With transition-state theory with Eckart tunneling on ωB97M-V//ωB97X-D3(BJ), we obtain for gas-phase ligand exchange between In(C2H5)F2 and Zn(C2H5)2 to form In(C2H5)2F and Zn(C2H5)F (remark: not checked against measurements; overstated, as the saddle lies below the reactants; the pair may be trapped as a complex) a log10 of the rate constant in cm³ molecule⁻¹ s⁻¹ (100 °C, high-pressure limit) of -9.8, a log10 of the rate constant in cm³ molecule⁻¹ s⁻¹ (200 °C, high-pressure limit) of -10.8, a log10 of the rate constant in cm³ molecule⁻¹ s⁻¹ (300 °C, high-pressure limit) of -11.7 and a log10 of the rate constant in cm³ molecule⁻¹ s⁻¹ (400 °C, high-pressure limit) of -12.3.
With DFT-HSE06, we obtain for interstitial O near SiO2 on polar Al0.25Ga0.75N faces (0.3 Å into the amorphous SiO2 from interface 2, the N face, (000-1), of Al0.25Ga0.75N against SiO2, bonded to 1 Ga + 1 O + 1 Si at charge +2, bonded to 1 Ga + 1 Si at charge -2) (remark: one site in one model; a metastable level; the defect moves or rebonds away from this site; its depth differs with its charge; this method missed its lab check; includes rebonding) a mass-weighted displacement ΔQ between the charge states (0/-1) of 17.2 amu^½ Å.
Calculations on Nb(110) + 26.1 F/nm² (adsorbed on the bare surface) (periodic surface cell, 0.92 nm² in area) with r²SCAN+rVV10 (remark: a rebuilt layer, which a real surface needn't reach; this method missed its lab check on level shifts) yield a work function of 5.46 eV and a change in work function from the unmodified surface of 0.77 eV.
With DFT-r2SCAN, we obtain for S_i migration in beta-SiC (path: the lowest for long-range travel, charge 0) (remark: depends on the cell's size; not checked against measurements) a lowest principal value of the saddle's elastic dipole less the ground state's orientation average (positive if it expands the crystal) of -15.3 eV, a middle principal value of the saddle's elastic dipole less the ground state's orientation average (positive if it expands the crystal) of 8.3 eV and a highest principal value of the saddle's elastic dipole less the ground state's orientation average (positive if it expands the crystal) of 10.1 eV.
With DFT-HSE06, we obtain for a C–P defect pair (C_Ge–P_Ge) in alpha-Ge (at the measured lattice, charge -1, C3v symmetry, local vibrational mode: the 2nd highest of 2, 2-fold degenerate) a harmonic wavenumber (64-site cell, one k-point) of 357 cm-1.
With optB88-vdW//rev-vdW-DF2, we obtain for the decomposition of adsorbed SiClF3 to adsorbed SiF3 and adsorbed Cl on silicon-terminated HfSi(210) (indexed with b < c < a) (remark: not checked against measurements) a reaction energy (each species adsorbed separately) of -1.47 eV.
With DFT-r2SCAN, we obtain for an O atom (bonded to 2 Ga and 1 Zn; 2.50 Å from the defect) at interstitial H (charge -1; as a hydroxyl; nearest metals Zn at 2.5 Å, Zn at 2.6 Å, In at 2.8 Å, Ga at 2.9 Å and Zn at 3.1 Å) in a-InGaZnO4 at a low density of 5.24 g/cm³ (remark: not checked against measurements; a learned potential made the glass; the structure isn't a minimum in HSE06; metals trap two of the electrons, and in HSE06 such forms are almost never as stable as charge +1; without the cell's charged background, about 0.2 eV higher per unit of positive charge; with the core hole its sign may differ) an initial-state O 1s binding-energy shift (relative to its element's mean in the defect-free film) of 0.52 eV and an initial-state O 1s binding-energy shift (relative to the same atom without the defect) of 0.46 eV.
With ωB97X-D3(BJ), we obtain for the transition state of the gas-phase oxygen transfer IrCp + N2O → IrOCp + N2 (triplet pathway) a magnitude of the imaginary frequency of 513 cm-1, a Ir-N distance (shorter additional bond between the two reactants) of 2.16 Å, a Ir-N Mayer bond order (shorter additional bond between the two reactants) of 0.49, a Ir-N distance (longer additional bond between the two reactants) of 2.49 Å, a Ir-N Mayer bond order (longer additional bond between the two reactants) of 0.13 and a total Hirshfeld charge on the first reactant's atoms of 0.27 e.
With r²SCAN+rVV10, we obtain for cation–anion co-doped tetragonal Hf0.5Zr0.5O2 (P42/nmc) with Sc on 3.12% of cation sites and H on 1.56% of anion sites (zero external stress, random alloy modelled by one Zr16Hf15ScO63H SQS) a mean Bader charge of Sc of 2.11 e, a mean Bader charge of Hf of 2.74 e, a mean Bader charge of Zr of 2.69 e, a mean Bader charge of O of -1.36 e and a mean Bader charge of H of -0.64 e.
Calculations on Pd3Be in Cmcm (Fuchs–Sondheimer p = 0, no grain-boundary scattering, averaged over orientations) with r²SCAN+SOC + a Boltzmann size-effect model (remark: not checked against measurements; its bulk resistivity comes from a calculation that missed its lab check) yield a thin-film resistivity at 295 K (5 nm thick) of 17.6 μΩ cm, a thin-film resistivity at 295 K (10 nm thick) of 12.1 μΩ cm, a thin-film resistivity at 295 K (20 nm thick) of 9.10 μΩ cm and a thin-film resistivity at 295 K (50 nm thick) of 7.16 μΩ cm.
Calculations on gaseous Mn(OAc) (name: (acetato)manganese) with G0W0@ωB97X-D3(BJ)//ωB97X-D3(BJ) (remark: not checked against measurements) yield a binding energy of occupied level 19 (counted from the highest, with levels of like energy grouped) of 33.2 eV.
Calculations on the reaction MoO2Cl2 → MoO2Cl* + Cl* (dissociative adsorption) on unpassivated Ir(111) surface (slab model with a 1.02 nm² lateral cell) with RPBE//r²SCAN+rVV10 (remark: r2SCAN+rVV10 missed its lab check on barriers; a higher saddle may lie on the way; the saddle covers only a later part of the step; the saddle covers only part of the step) yield a reverse barrier of 0.09 eV.
With r²SCAN on PBEsol geometries, we obtain for amorphous Ni30Al45N25 (melt-quenched) (remark: its elements have begun to separate, so it may depend on the cell's size; not fully relaxed; a learned potential made the glass) a rough share of the projected density of states at the Fermi level (on Ni) of 86 %, a rough share of the projected density of states at the Fermi level (on Al) of 7 % and a rough share of the projected density of states at the Fermi level (on N) of 7 %.
Calculations on the reaction H2* → 2 H* on Si-terminated NiSi2(111) precovered with 7.8 H per nm² (slab area 1.15 × 10⁻¹⁴ cm² per cell) with RPBE//rev-vdW-DF2 (remark: DFT didn't follow the whole path) yield an activation barrier from the adsorbed reactant of 1.21 eV, a reverse activation barrier from the separately adsorbed products of 0.81 eV, an energy of the transition state relative to the gas-phase reactant of 1.21 eV and an energy of the transition state less that on the clean surface, both relative to the gas of 0.29 eV.
Calculations on an unsupported 6-cation-layer (111) slab cleaved from ferroelectric o-Hf0.5Zr0.5O2 (Pca21) (polar axis c, Hf and Zr in alternate planes, with 1 × (OH⁻ added on the positive face and H⁺ added on the negative face), doped with 2 Y for Hf and 1 O vacancy per 45 Å² cell, dopants in the middle layers) with r²SCAN on r²SCAN+rVV10 geometries (remark: not checked against measurements; the doped film is only metastable; sensitive to the arrangement of H; its sign can depend on which middle layer the dopants took) yield a change on doping in the vacuum-level step (polarization's positive face minus polarization's negative face) of 0.08 eV.
With r²SCAN on r²SCAN+rVV10 geometries, we obtain for an O atom (in Cl2OW; bonded to W, and to Si and Co of the surface) of reacted WOCl4 (split into Cl2OW (on Co and Si), Cl (on Si) and Cl (on Co and Si)) on adsorbate-free CoSi2(111) cut to expose an intact Si-Co-Si sandwich layer (adsorbate coverage of 0.91 per nm²) (remark: other products may be lower) a Bader charge of O (ground state) of -1.35 e, a Bader charge of O (with the core hole, counting its charge) of -0.87 e and an adsorbate's gain of Bader electrons with the core hole (which overstates the charge transfer) of 0.72.
With DFT-PBEsol, we obtain for the band of the Hf-O stretch of O bonded to three Hf and Si (one mode per cell) at the reacting site after the step O-H* + Si(nPr)Cl3 → O-Si(nPr)Cl2* + HCl on hydroxylated m-HfO2(-111) (2.3 terminal OH and 2.3 μ-OH per nm²) (computational cell 1.3 nm² in area) (remark: not checked against measurements; the product may have lower forms; less sure, as it couples to atoms that were held) an infrared intensity (per cell, field normal to the surface) of 0.0 km/mol.
With r²SCAN+rVV10, we obtain for the band of the bend of OH bonded to Si (mixed with the Si-O stretch of OH bonded to Si; motion of the slab's own bonds; the 2nd highest in wavenumber of 3 such; one mode per cell) at the reacting site after the step Hf-O-H* + ZnEt2 → Hf-O-ZnEt* + C2H6 (earlier: HfCl4 binds at O-H and loses Cl as HCl, then H2O replaces the grafted group's Cl with OH, releasing HCl (three times)) on α-cristobalite SiO2(101) with 4.9 single silanols per nm² (1.6 nm² cell) (remark: such values missed their lab check in r2SCAN+rVV10; the product may have lower forms) a harmonic wavenumber of 1000 cm-1.
Calculations on one additional N atom incorporated in an amorphous Ir45Ta55 matrix (cell average, transition state limiting the easiest long-range path) with DFT-r2SCAN (remark: a learned potential made the glass) yield a distance from N to the nearest host atom of 1.98 Å and a coordination number of N of 4.3.
With LAK on r²SCAN geometries, we obtain for a Zn atom (neighbours O at 1.93, 1.95 and 1.96 Å; nearest metal Zn at 2.86 Å; 1.76 Å from the defect) at an O vacancy (charge +1; the missing O was bonded to 2 Ga and 2 Zn; nearest metals Zn at 1.8 Å, Zn at 1.8 Å, Ga at 2.1 Å, Ga at 2.4 Å and Ga at 3.5 Å) in amorphous gallium zinc oxide with an atomic Ga:Zn ratio of 2:1 (remark: a learned potential made the glass; this form is never the stable one in HSE06) a net s spin on the atom (in its PAW sphere) of 0.020 electrons, a net p spin on the atom (in its PAW sphere) of 0.024 electrons and a net d spin on the atom (in its PAW sphere) of 0.015 electrons.
Calculations on an H atom (neighbours Zn at 1.73 Å (which has 3 O), In at 1.82 Å (3 O); nearest O at 2.58 and 2.64 Å) at an O vacancy with two H 4.3 Å away (charge 0; as two H on metals; the missing O was bonded to 4 In; the metals nearest to the vacant site are In at 2.2 Å, In at 2.7 Å, In at 2.7 Å, In at 2.9 Å and Zn at 3.0 Å) in amorphous indium zinc oxide with an atomic In:Zn ratio of 1:2 with HSE06 on r²SCAN geometries (remark: such values missed their lab check, which had only other elements; a learned potential made the glass; includes a lasting rearrangement of the glass) yield a quadrupole coupling C_Q of ²H of 0.054 MHz and a field-gradient asymmetry η of 0.63.
Calculations on a C atom (in C2H6Ga; bonded to 3 H and Ga; C-Ga 1.97 Å) of the adsorbed product of the step O-H* + GaMe3 → O-GaMe2* + CH4 on bixbyite (Ia-3) In2O3 with a hydroxylated (111) face carrying bridging OH at an areal density of 3.4 nm⁻² (adsorbate coverage of 0.56 per nm²) with HSE06 ΔSCF on r²SCAN+rVV10 geometries (remark: not checked against measurements; the product may have lower forms) yield a core-level C 1s binding-energy shift (relative to C bonded to 3 H and Ga in gaseous GaMe3) of -1.33 eV.
Calculations on an In atom (bonded to 5 O at 2.04 to 2.35 Å) in amorphous In-Ga-Zn oxide (In:Ga:Zn = 1:2:1) (defect-free, quenched sample 5) with LAK on r²SCAN geometries (remark: such values missed their lab check, which had only other elements; a learned potential made the glass) yield a quadrupole coupling C_Q of ¹¹⁵In of 362 MHz.
Calculations on an N atom (bonded to 2 C and Si, and to Zr of the surface) of intact adsorbed SiH2(NEt2)2 on OH-terminated m-ZrO2(-111) (4.5 bridging OH nm⁻²) (adsorbate coverage of 0.75 per nm²) with HSE06 ΔSCF on r²SCAN+rVV10 geometries (remark: its lab check passed, but had no case like this; a bond of the surface opens) yield a core-level N 1s binding energy (from the vacuum level of the adsorbate-free surface, calibrated to one measured line) of 403.17 eV.